Computed values

## orthorhombic Sn$_2$NiCo (space group No. 58)
PET-OMat-S (machine-learned potential) results
heat of formation: -0.14 eV atom⁻¹

## 2H-silicon carbide (space group No. 186), +1% biaxial strain in the (0001) plane
PBE0@PBE results
calculated smallest valence-to-conduction band gap at the same k-point: 5.551 eV
experiment: unstrained SiC (cubic, F-43m): smallest direct gap = 6.0 eV (300 K)

## Zr3MoC4 (space group C2/m), +4.5% uniaxial strain along [001], other dimensions held
r2SCAN meta-GGA results
electronic density of states near the Fermi level (within about 0.2 eV): 0.368 states/eV per atom
total energy per atom referenced to zero strain: 34.52 meV atom⁻¹
σ (uniaxial, tension positive): 19.35 GPa

## BaZn2V2O8 (space group P-3m1)
r2SCAN meta-GGA results
maximum site-projected spin moment: 0.000 Bohr magnetons

## SnMoS4 (space group P-6m2)
PBE+D3(BJ) results
heat of formation: -0.53 eV atom⁻¹

## Sr2HfZrO6 (space group P4/mmm)
MACE-MPA-0+D3(BJ) (machine-learned potential) results
atomic volume: 14.3 Å³ per atom

## NbWS4 (space group P-6m2)
PBE+D3(BJ) results
cell parameter a: 3.226 Å
c-axis length: 12.01 Å
ρ$_{calc}$: 6.213 g/cc
mean nearest-neighbour distance: 2.436 Å
smallest first-neighbour distance of tungsten: 2.421 Å
first-shell W bond distance (max.): 2.421 Å

## orthorhombic ordered Sc$_{0.875}$In$_{0.125}$N (space group No. 65)
r2SCAN meta-GGA results
cell parameter a: 6.393 Å
lattice parameter b: 18.15 Å
c-axis length: 3.206 Å
ρ$_{calc}$: 4.835 g/cc
mean nearest-neighbour distance: 2.241 Å